DFT results

## amorphous SiO2 with 4.1×10¹⁴ OH/cm², inhibitor layer of p-toluidine (bound by toluidine + OH* → C7H8N* + H2O), 1.45 nm² surface unit cell, packing density 0.7 molecules/nm²
r²SCAN+rVV10 results
remark: one patch of a glass that a learned potential made; the slab has a lower form; this layer may not form
surface coverage θ from the molecules' van der Waals radii: 0.26
maximum opening diameter: 8.4 Å
mean height of the topmost atoms of the molecules above the surface: 2.1 Å

## bare TiN(100), inhibitor layer of 3-hexyne (bound by hexyne → C6H9* + ½ H2), 1.78 nm² cell, 0.6 molecules per nm²
r²SCAN+rVV10 results
remark: its electronic state is in doubt
surface coverage θ from the molecules' van der Waals radii: 0.19
maximum opening diameter: 11.2 Å
mean height of the topmost atoms of the molecules above the surface: 5.2 Å

## amorphous Si3N4 film surface with NH2 and NH site densities of 4.3 and 4.3 nm⁻², respectively, inhibitor layer of hexafluoroacetylacetone (enol) (bound by Hhfac + NH2* → C5HO2F6* + NH3), 1.16 nm² surface unit cell, packing density 0.9 molecules/nm²
r²SCAN+rVV10 results
remark: one patch of a glass that a learned potential made; the slab has a lower form
surface coverage θ from the molecules' van der Waals radii: 0.35
maximum opening diameter: 6.3 Å
mean height of the topmost atoms of the molecules above the surface: 3.8 Å

## bare W(110), inhibitor layer of pyrrole (bound by pyrrole → C4H4N* + ½ H2), 1.48 nm² cell, 0.7 molecules per nm²
r²SCAN+rVV10 results
surface coverage θ from the molecules' van der Waals radii: 0.19
maximum opening diameter: 8.9 Å
mean height of the topmost atoms of the molecules above the surface: 2.9 Å